Simulation summary

| compound | symmetry | case | functional | remark | result | observed |
|---|---|---|---|---|---|---|
| cubic NaO₃Ta | Pm3̄m | - | DFT-PBEsol | - | shear modulus (Hill average) 116.5 GPa; Young's modulus (Hill average) 294.2 GPa; elastic constant C11 471.8 GPa; elastic constant C12 73.77 GPa; elastic constant C44 80.15 GPa | - |
| Al4AsSb3 | Pc | - | PET-OMat-S+D3(BJ) (machine-learned potential) | - | bulk modulus 58 GPa | - |
| Rb2NaAuH6 | I4/mmm | - | DFT-HSE06 | - | computed smallest direct gap 2.825 eV | - |
| CoCrPt₆ | P4mm | +1% equibiaxial strain in (001) | DFT-HSE06 | - | density of states within about 0.4 eV of the Fermi level 0.596 states/eV per atom; largest spin moment on one atom 3.454 μB | - |
| STe₃VW | P3m1 | - | r²SCAN+rVV10 | - | density 7.564 g/cm³; mean distance to the nearest neighbour 2.610 Å; lattice constant a 3.471 Å; lattice constant c 27.33 Å; mean distance from the V site to its 6 nearest neighbours 2.616 Å | - |
| CH4N2Se | Pmc21 | - | HSE06+D3 | doubtful: two programs disagree under rVV10 | lattice constant c 7.712 Å | - |
| CuAg2O | C2/m | - | MACE-MPA-0 (machine-learned potential) | - | energy of formation -0.1 eV per atom | - |
| Bi₂SbTe₃ | P3̄m1 | -4.5% uniaxial strain parallel to [0001] | HSE06+D3(BJ) | - | computed band gap 0.0 eV | - |
| TaGeW2Si2 | Amm2 | at 5 GPa | DFT-PBEsol | - | volume 15 Å³ per atom | - |
| Ge₃Sn₂Te₅ | R3̄m | - | PET-OMat-S (machine-learned potential) | - | shear modulus (Hill average) 25.32 GPa; Young's modulus (Hill average) 63.05 GPa; elastic constant C11 73.30 GPa; elastic constant C12 18.04 GPa; elastic constant C13 31.95 GPa; elastic constant C33 60.28 GPa | - |
| Ba₂NbO₆Y | Fm3̄m | ε_biax = +2.4% in the (001) plane, all other strains zero | PET-OMAD-S (machine-learned potential) | - | energy relative to the unstrained cell 17.30 meV/atom; mean in-plane stress, positive in tension 7.288 GPa | - |
| AlGaMn₂N | P4/mmm | - | DFT-PBEsol | - | volume 12 Å³ per atom | - |
| Al₂CN₂Ti₅ | R3̄m | - | DFT-HSE06 | doubtful: it includes the strain energy of another functional's geometry | energy of formation -1.2 eV per atom | - |
| anti-K2NiF4-type Bi₂Ca₄O | - | +1.5% uniaxial strain parallel to [100] | DFT-PBEsol | - | hole mass (harmonic mean over directions) 0.173 m_e; energy relative to the unstrained cell 1.435 meV/atom; uniaxial stress, positive in tension 1.272 GPa | - |
| PbCdSe2 | P63mc | -1.5% uniaxial strain along [11-20] | DFT-r2SCAN | - | mean transverse strain 0.505 % | - |
| Cu₂Fe | Fmmm | -0.75% equibiaxial strain in (001) | EAM (force field) | not the ground state | energy relative to the unstrained cell 0.423 meV/atom; mean in-plane stress, positive in tension -0.786 GPa | - |
| As₂CaLi₄ | R3̄m | - | SevenNet-0 (machine-learned potential) | - | elastic constant C44 21.18 GPa; Poisson's ratio (Hill average) 0.245; longitudinal speed of sound in a polycrystal 5.156 km/s; transverse speed of sound in a polycrystal 2.995 km/s; elastic Debye temperature 376.4 K | - |
| Sr2AsI | R-3m | - | rev-vdW-DF2 | - | computed smallest direct gap 1.622 eV | - |
| chalcostibite CuS₂Sb | - | ε = -3.6% along [010], all other strain components zero | M06-2X | - | computed band gap 4.3 eV | unstrained CuS2Sb (Pnma): band gap 1.5 eV |
| SrIr3Zn2 | P6/mmm | - | SevenNet-0 (machine-learned potential) | - | energy of formation -0.2 eV per atom | - |
| BaCa4Te3Se2 | Cm | - | r²SCAN+D4 | - | hole mass (harmonic mean over directions) 0.416 m_e | - |
| AlHfS₂ | R3̄m | - | DFT-r2SCAN | - | bulk modulus 37 GPa | - |
| LiLuNiSn | F4̄3m | - | DFT-HSE06 | - | computed band gap 0.6 eV | - |
| C₄Hf₅N | R3̄m | - | PET-OMat-S (machine-learned potential) | - | shear modulus (Hill average) 175.8 GPa; Young's modulus (Hill average) 423.0 GPa; elastic constant C11 470.9 GPa; elastic constant C12 119.0 GPa; elastic constant C13 125.1 GPa; elastic constant C33 455.5 GPa | - |
| BN₄Sc₃ | P6̄m2 | - | PET-OMAD-S (machine-learned potential) | - | energy of formation -1.1 eV per atom | - |
| O₁₁Sc₂Si₄ | P1̄ | at a pressure of 3 GPa | r²SCAN+D3(BJ) | - | mean electron mass 1.52 electron masses | - |
| HfS₂ | P6₃/mmc | - | DFT (LDA) | - | reflectance at 589 nm 23.33 %; refractive index at 589 nm 2.317; extinction coefficient at 589 nm 1.042; refractive index at 193 nm 2.513; extinction coefficient at 193 nm 1.897 | HfS2 (P-3m1): refractive index 2.49 |
| Bi₂Ni₉Zn | P4/mmm | - | DFT-PBEsol | - | transverse speed of sound in a polycrystal 2.509 km/s; elastic Debye temperature 360.1 K | - |
| CuPt₅ | P4/mmm | - | DFT-PBEsol | - | volume 14 Å³ per atom | - |
| SrCaCoMoO6 | P42/m | - | SevenNet-l3i5 (machine-learned potential) | - | volume 12 Å³ per atom | - |
| Pt₂YZr | P4/mmm | - | PET-OMAD-S (machine-learned potential) | - | volume 20 Å³ per atom | - |
| SnPb4Se5 | R-3m | +2.4% uniaxial strain along [1-100], other dimensions held | DFT-r2SCAN | - | energy relative to the unstrained cell 4.357 meV/atom; uniaxial stress, positive in tension 2.007 GPa | - |